BiCu$_{3}$S$_{3}$ (P2$_{1}$2$_{1}$2$_{1}$, #19); r2SCAN; bulk modulus K 47 GPa
Mo$_{3}$Ge$_{2}$N$_{2}$ (P$\bar{6}$m2, #187); r2SCAN; bulk modulus K 240 GPa
BeB$_{2}$O$_{4}$ (Cc, #9); r2SCAN; bulk modulus K 245 GPa
TlSiTe2 (P-421c); r2SCAN+rVV10; bulk modulus K 16 GPa